* rock-salt MgO with 2 Li for Mg and 2 F for O in 16 formula units, lowest arrangement found, stress-free, space group Fmmm, pseudocubic axes a ≤ b ≤ c, single domain at 0 K and fixed strain: DFT-LDA (remark: the same calculation in r2SCAN+rVV10 missed its lab check; r2SCAN+rVV10 misses the rise in permittivity seen in real (Be,Mg)O films) mean static permittivity 9.32, static permittivity along a 9.54, static permittivity along b 9.21, static permittivity along c 9.21